{"formula": "reduced-density amorphous InGaZnO4 (ρ = 5.24 g cm⁻³)", "case": "O atom (bonded to 2 Ga and 1 Zn; to 2 Ga and 2 Zn without the defect; 2.82 Å from the defect) at interstitial H (charge +1; as a hydroxyl; nearest metals Ga at 2.4 Å, Ga at 2.5 Å, Zn at 2.9 Å, Zn at 3.1 Å and Ga at 3.2 Å)", "xc": "r²SCAN", "remark": "not checked against measurements; a learned potential made the glass; without the cell's charged background, about 0.2 eV higher per unit of positive charge; with the core hole its sign may differ", "initial-state O 1s binding-energy shift (relative to its element's mean in the defect-free film) [eV]": 0.14, "initial-state O 1s binding-energy shift (relative to the same atom without the defect) [eV]": -0.21}
{"formula": "gas-phase dissociative electron attachment e⁻ + Ge(NMe2) → Ge + NMe2⁻", "xc": "ωB97M-V//ωB97X-D3(BJ)", "remark": "not checked against measurements; an atom's spin-orbit lowering may be too small", "thermochemical threshold energy at 0 K [eV]": 2.67}
{"formula": "BCl3 adsorption complex on clean Rh(111)", "case": "coverage 1.01 × 10¹⁴ cm⁻², molecular state", "xc": "r2SCAN+rVV10", "remark": "at best metastable, as a reacted form is lower in r2SCAN+rVV10", "shortest bond from adsorbate Cl to surface Rh [Å]": 2.54, "shortest bond from adsorbate B to surface Rh [Å]": 2.02, "largest change in B-Cl bond length on adsorption [Å]": 0.146}
{"formula": "Si", "sg": "Fd-3m", "case": "Cu interstitial at the interstitial-type Frank partial dislocation, Burgers vector 1/3⟨111⟩, line along ⟨110⟩, fault plane (111), core structure: 5/7 ring, with every atom fourfold, one defect per 15.4 Å of line", "xc": "dielectric-dependent r2SCAN hybrid on r2SCAN geometries", "remark": "the same calculation in r2SCAN missed its lab check", "binding energy to the dislocation (positive if they attract, charge +1) [eV]": 0.57}
{"formula": "clean (110) surface of tungsten", "case": "reaction Mo(cht)(CO)3 → Mo(cht)(CO)2* + CO* (Mo(cht)(CO)3 = tricarbonyl(cycloheptatriene)molybdenum) at a full inhibitor layer of trimethoxy(propyl)silane (bound by Si(nPr)(OMe)3 → SiC5H13O2* + CH2O* + ½ H2; 2.0 per nm²), surface cell area 1.48 nm²", "xc": "rev-vdW-DF2//r2SCAN+rVV10", "remark": "not checked against measurements; from a constrained structure, not a true saddle; the inhibitors move aside, over an unknown barrier", "transition-state energy (relative to the separated reactants) [eV]": 0.59, "activation barrier (from the adsorbed state) [eV]": 1.37, "shift of the transition-state energy by the inhibitor (inhibited less uninhibited surface, each at its best site) [eV]": 5.81}
{"formula": "hydroxylated α-cristobalite SiO2(101) with 4.9 single silanols per nm²", "case": "etch step (*CH2)(*O)2SiF + H2O(g) → (*O)2SiF(OH) + *CH3 (H2O breaking the Si-C back bond; CH2 in place of one of the site's O neighbours), 1.63 nm² supercell", "xc": "RPBE//r2SCAN+rVV10", "remark": "not checked against measurements", "adsorption energy before reaction (negative if bound) [eV]": -0.29, "reaction energy (from the separated reactants to the product) [eV]": 0.75}
{"formula": "Ni-Al compound NiAl", "sg": "Pm-3m", "case": "interstitial chlorine (Cl_i) diffusion, at the highest-energy saddle point for 3D diffusion, Cl coordinated by 2 Ni and 3 Al", "xc": "r²SCAN", "Bader charge of Cl [e]": -1.19, "Bader volume of Cl [Å³]": 15.4}
{"formula": "cobalt silicide (CoSi2)", "sg": "Fm-3m", "case": "titanium interstitial", "xc": "GGA-PBEsol", "remark": "not checked against measurements", "formation energy relative to that of Ti's most stable site (extreme Co-rich limit, where a native defect costs no energy) [eV]": 0.00, "formation energy relative to that of Ti's most stable site (extreme Si-rich limit, where a native defect costs no energy) [eV]": 0.00, "formation energy relative to that of Ti's most stable site (chemical potentials midway between their two extremes) [eV]": 0.00}